First-principles data

LiSiB (F-43m) by r²SCAN => E_f -0.18 eV/atom
C11H12Cl2N2OS2 (P-1) by r2SCAN+rVV10 => E_f -0.09 eV/atom
Sc4MgCuGa2 (R-3m) by r²SCAN => E_f -0.45 eV/atom
Au1 Ba2 Rh1 Sr6 (Fm-3m) by r²SCAN => E_f -0.26 eV/atom
Rh3AuB (R-3m) by r²SCAN => E_f -0.12 eV/atom
Mn1 Mo2 S4 (C2/m) by r²SCAN => E_f -0.91 eV/atom
As2 Ba5 O2 (Fmmm) by r2SCAN+rVV10 => E_f -2.00 eV/atom
Ca1 Ce1 H6 Re1 (F-43m) by r²SCAN => E_f -0.61 eV/atom
Cd1 Li1 Np2 O8 (Cmm2) by r2SCAN+U => E_f -2.43 eV/atom
Ag1 B2 F8 Tl1 (R-3) by r²SCAN => E_f -2.66 eV/atom
turquoise (CuAl6(PO4)4(OH)8·4H2O) by r²SCAN => E_f -2.06 eV/atom
Au1 Ba1 Ge2 Sn1 (I4mm) by r²SCAN => E_f -0.49 eV/atom
C16H12O (P-1) by r2SCAN+rVV10 => E_f -0.03 eV/atom
Cu1 Sb1 Se2 (Pm) by r2SCAN+rVV10 => E_f -0.16 eV/atom; vs lab value: Cu1 Sb1 Se2 (Pnma): formation enthalpy = -98.5 kJ/mol (298 K, EMF)
As4 Ca3 Cu2 Mn2 (P-3m1) by r²SCAN => E_f -0.93 eV/atom
F1 O3 Te1 Y1 (P2_1/m) by r²SCAN => E_f -2.66 eV/atom
VNi2Ru (I-4m2) by r²SCAN => E_f -0.14 eV/atom
Ba1 K2 Np1 O5 (Immm) by r2SCAN+U => E_f -2.73 eV/atom
In3 Nb1 Pd12 (P4/mmm) by r²SCAN => E_f -0.50 eV/atom
Na2 Se4 Sn1 Th1 (P2/m) by r2SCAN+rVV10 => E_f -1.41 eV/atom
Cu3Mn2F12·12H2O (P-1) by r2SCAN+U => E_f -1.50 eV/atom
La2 Li1 Na1 S4 (Imma) by r²SCAN => E_f -2.09 eV/atom
K3 Np2 S6 Y1 (C2/m) by r2SCAN+rVV10 => E_f -2.03 eV/atom
Li6BiP (R-3m) by r²SCAN => E_f -0.66 eV/atom